Calculated properties

- YAl3N4 (Cm), C_Al center, an ordered alloy, on the 2a site with 4 N neighbours at a mean 1.96 Å: r2SCAN with HSE06 band edges (remark: such peaks were too low in GaN; this method missed its lab check on levels) emission peak if radiative (hole capture at charge -1) 1.36 eV
- zinc-blende InP (F-43m), S_P center, charge +1, atom: P with 4 In at 2.54 to 2.58 Å, 4.2 Å from the defect: HSE06 ΔSCF on r2SCAN geometries (remark: such values missed their lab check, which had only other elements; one k-point can split like atoms by about 0.3 eV) core-level P 2p binding-energy shift (relative to the perfect crystal) 0.29 eV
- ZB GaAs, Ta_Ga center: r2SCAN with HSE06 band edges lowest stable charge 0.00 e
- Ir (Fm-3m), in tension along [100], other stresses relaxed: r2SCAN true tensile stress (at 1% tensile strain) 4.88 GPa, true tensile stress (at 2.5% tensile strain) 12.0 GPa, true tensile stress (at 5% tensile strain) 22.8 GPa, true tensile stress (at 7.5% tensile strain) 31.9 GPa, true tensile stress (at 10% tensile strain) 39.3 GPa
- amorphous Si3N4 with 4.3 NH2 and 4.3 NH per 100 Å² of surface, (2,4-dimethylpentadienyl)(ethylcyclopentadienyl)ruthenium adsorbed on a full inhibitor layer of acetic acid (bound by AcOH + NH2* → C2H3O2* + NH3; 4.3 per nm²), less one molecule per cell,, 1.16 nm² cell: optB88-vdW//r2SCAN+rVV10 (remark: not checked against measurements; one patch of a glass that a learned potential made; the slab has a lower form) molecular adsorption energy (negative if bound) -1.26 eV
- Sn-doped anatase TiO2 (1 Sn replacing Ti per 8 f.u.), (101) film at -2% biaxial strain, space group Cm, the ideal anatase cell's axes: r2SCAN+rVV10 (remark: not checked against measurements) lattice constant a 3.833 Å, lattice constant b 3.716 Å, lattice constant c 9.621 Å, volume per formula unit 34.24 Å³, largest deviation of a cell angle from 90° 2.4 degrees
- NbC (Fm-3m), coherent twin boundary through the anions on (111): PBEsol on r2SCAN geometries (remark: not checked against measurements) fault energy 710 mJ/m²
- β-Ga2O3 (C2/m), N on O's site next to a vacancy of Ga, charge -1, spin 1/2, on the Ga site with 4 O at a mean 1.84 Å and the O site with 3 Ga at a mean 1.87 Å, about C1 symmetry, nucleus: O with 1 N at 1.34 Å and 1 Ga at 2.05 Å, 1.34 Å from the atom with the most spin: HSE06 (remark: this charge is never the stable one) net p spin on the atom (in its PAW sphere) 0.198 electrons
- H-transfer step from adsorbed CH3C(CH)CH3 to the Ru(0001) surface, CH3C(CH)CH3* → CH3C(C)CH3* + H*: rev-vdW-DF2 (remark: not checked against measurements) reaction energy (each species adsorbed separately) -0.51 eV
- gas-phase dissociation Hf(OMe)3⁺ → Hf(OMe)2 + OCH3⁺ (rearranged): ωB97M-V//ωB97X-D3(BJ) (remark: not checked against measurements) dissociation energy at 0 K 5.95 eV
- 3C-SiC (F-43m), O_i center, neutral, 1e20 defects/cm³, 300 K, relaxation-time approximation: r2SCAN + T-matrix and Boltzmann transport (remark: this method missed its lab check; rough, as an atom is too loosely held to be harmonic) phonon frequency (below which 50% of the heat is carried) 3.7 THz, phonon mean free path (below which 50% of the heat is carried) 840 nm
- atomic H/Rh(111), clean surface, coverage 1.01 per nm²: r2SCAN+rVV10 deformation energy of the surface 0.03 eV, interaction energy of the deformed adsorbate and surface -2.98 eV, nonlocal dispersion term of the adsorption energy -0.04 eV, zero-point energy change on adsorption 0.16 eV, highest harmonic wavenumber of the adsorbate 1102 cm-1
- polar orthorhombic (Pca2_1) Hf0.5Zr0.5O2, La on 12.5% of cation sites, Si on 6.25% of cation sites, compensating O vacancies on 3.12% of O sites, stress-free, one quasi-random Hf13Zr13La4Si2O62 cell: HSE06 (remark: not checked against measurements; the polar phase is strongly distorted) theoretical band gap (counting any defect levels) 5.4 eV
- WSi2 (I4/mmm), C11b structure, in uniaxial strain normal to (110), lateral lattice held: r2SCAN strain energy (at 1.2% tensile strain) 2.9 meV/atom, strain energy (at 3% tensile strain) 17.5 meV/atom, strain energy (at 6% tensile strain) 64.7 meV/atom, strain energy (at 9% tensile strain) 134.0 meV/atom
- quartz (SiO2) (P3221), Au_Si center, charge -2, spin 1/2, about C1 symmetry, nucleus: O with 1 Si at 1.56 Å and 1 Au at 2.22 Å, 2.22 Å from the atom with the most spin: HSE06 principal ¹⁷O hyperfine value (smallest in size) -58.8 MHz, principal ¹⁷O hyperfine value (middle in size) -58.9 MHz, principal ¹⁷O hyperfine value (largest in size) -134 MHz, core-polarization part of the isotropic ¹⁷O hyperfine coupling 20.2 MHz
- CH2CHCC surface species on an Al3Ta(110) slab with aluminum termination: rev-vdW-DF2 (remark: this method missed its lab check) formation energy (against CH4(g) and H2(g)) 5.02 eV
- aqueous oxidation of the Si-Si bond of SiH(OSiH3)2-SiH3 (a cluster model of silicon's native oxide) by H2O2, 3 further explicit waters, etchant at 1 mol/L, multistep oxidation: ωB97M-V/C-PCM//B3LYP-D4 (remark: this method missed its lab check; in ωB97M-V/SMD it lies below a neighboring minimum, so is no barrier from that side) Gibbs energy of the first transition state relative to the separated reactants (Si-O forms and H transfer, 25 °C) 68.8 kJ/mol
- the gas-phase ligand exchange Si(CH3)3(N(CH3)2) + SiH2Cl2 → SiCl(CH3)3 + SiH2ClN(CH3)2: transition-state theory with Eckart tunneling on ωB97M-V//ωB97X-D3(BJ) (remark: not checked against measurements) log10 of the reaction probability per collision (100 °C, high-pressure limit) -18.6, log10 of the reaction probability per collision (200 °C, high-pressure limit) -16.3, log10 of the reaction probability per collision (300 °C, high-pressure limit) -14.7, log10 of the reaction probability per collision (400 °C, high-pressure limit) -13.6
- amorphous In-Ga-Zn oxide (In:Ga:Zn = 5:1:3), In atom (with a share of the trapped electrons; neighbours O at 2.17, 2.23, 2.24 and 2.25 Å; nearest metal Zn at 2.64 Å; 3.34 Å from the defect) at interstitial H (charge -1; as a hydroxyl; nearest metals Zn at 2.4 Å, Zn at 2.5 Å, In at 2.5 Å, In at 2.9 Å and In at 3.3 Å): LAK on r2SCAN geometries (remark: such values missed their lab check, which had only other elements; a learned potential made the glass; it may ionize in a larger cell; metals trap two of the electrons, and in HSE06 such forms are almost never as stable as charge +1; includes a lasting rearrangement of the glass) quadrupole coupling C_Q of ¹¹⁵In 152 MHz, field-gradient asymmetry η 0.65
- gas-phase dissociative electron attachment e⁻ + Ti(tBu)Cl3 → TiCl3⁻ + tBu: ωB97M-V//ωB97X-D3(BJ) (remark: not checked against measurements) thermochemical threshold energy at 0 K -0.34 eV
- gaseous Zn(OMe), name: methoxozinc: ωB97M-V//ωB97X-D3(BJ) change in the anion's energy on relaxing from the neutral's geometry -0.14 eV
- Si-I, Os_i center, charge +1, spin 1/2, about D2d symmetry, nucleus: Si with 4 Si at 2.35 Å, 5.95 Å from the atom with the most spin, mean of 4 alike: HSE06 (remark: sensitive to the k-mesh) net spin on the atom (in its Voronoi cell) 0.007 electrons, net s spin on the atom (in its PAW sphere) 0.001 electrons, net p spin on the atom (in its PAW sphere) 0.002 electrons
- AlN(0001) surface with 3/4 ML NH2 and 1/4 ML NH3 atop Al, after substitution of Br for 9.0 NH2 per nm², removal of one surface atom as AlBr3(g), 1.00 nm² cell: HSE06//r2SCAN+rVV10 (remark: not checked against measurements; a rebuilt layer, which a real surface needn't reach; an upper bound; the polar slab has an unscreened field) removal energy (at the easiest site found, with any ligands taken from the surface) 0.31 eV
- gas-phase dissociative electron attachment e⁻ + Se(OH)(OEt) → Se(OH) + OEt⁻: CCSD(T)//ωB97X-D3(BJ) (remark: not checked against measurements) thermochemical threshold energy at 0 K 0.86 eV